DFT results

[r2SCAN+rVV10] copper antimony disulfide (CuSbS2) (space group Pnma): centre of gravity of the occupied S 3p states with respect to the top of the valence band = -3.72 eV
[r2SCAN+rVV10] CsBiSe2 (space group R-3m): centre of gravity of the occupied Se 4p states with respect to the top of the valence band = -1.44 eV
[r2SCAN+rVV10] Na3CrPu2Te6 (space group C2/m): centre of gravity of the occupied Te 5s states with respect to the top of the valence band = -10.97 eV, occupation n_5p per Te atom = 4.6, centre of gravity of the occupied Te 5p states with respect to the top of the valence band = -2.55 eV
[r2SCAN+rVV10] BaLaCuTe3 (space group Cmcm): centre of gravity of the occupied Cu 3d states with respect to the top of the valence band = -1.85 eV, occupation n_5s per Te atom = 1.8, centre of gravity of the occupied Te 5s states with respect to the top of the valence band = -10.52 eV, occupation n_5p per Te atom = 4.9, centre of gravity of the occupied Te 5p states with respect to the top of the valence band = -2.16 eV